DFT results

crystal & space group & system & theory & remark & result \\
\hline
ZrSiO4 & I41/amd & interstitial H next to interstitial H, charge -1, spin 1/2, about C1 symmetry, nucleus: Zr with 8 O at 2.15 to 2.30 Å and 2 H at 2.29 to 2.46 Å, 3.63 Å from the atom with the most spin & r2SCAN on HSE06 geometries & not checked against measurements; this charge is never the stable one & ⁹¹Zr quadrupole coupling constant C$_{Q}$ 25.9 MHz \\
monoclinic zirconium oxide & - & Ga-Ta pair (Ga$_{Zr}$–Ta$_{Zr}$), charge -1, spin 1/2, about C1 symmetry, nucleus: Zr with 7 O at 2.06 to 2.33 Å, 3.27 Å from the atom with the most spin & PBEsol on HSE06 geometries & not checked against measurements & ⁹¹Zr quadrupole coupling constant C$_{Q}$ 17.8 MHz \\
HZO & #7 & Ta-O pair (Ta$_{Hf}$–O$_{i}$), polar orthorhombic phase, Hf and Zr in alternate (001) planes, charge -2, spin 1/2, about C1 symmetry, nucleus: Zr with 7 O at 2.03 to 2.30 Å, 3.42 Å from the atom with the most spin & DD-PBE0 on HSE06 geometries & not checked against measurements & ⁹¹Zr quadrupole coupling constant C$_{Q}$ 33.3 MHz \\
monoclinic HfO2 & P21/c & Sc on Hf's site next to Zr on Hf's site, charge 0, spin 1/2, about C1 symmetry, nucleus: Zr with 7 O at 2.02 to 2.28 Å, part of the defect, 3.77 Å from the atom with the most spin & DD-PBE0 on HSE06 geometries & - & ⁹¹Zr quadrupole coupling constant C$_{Q}$ -23.3 MHz; integrated spin magnetization in the atom's Voronoi volume -0.001 electrons \\
aluminum nitride & - & Zn-Zr pair (Zn$_{Al}$–Zr$_{Al}$), charge -1, spin 1/2, about Cs symmetry, nucleus: Zr with 5 N at 1.99 to 2.70 Å, part of the defect and with the most spin & DD-PBE0 on HSE06 geometries & not checked against measurements & ⁹¹Zr quadrupole coupling constant C$_{Q}$ -25.8 MHz \\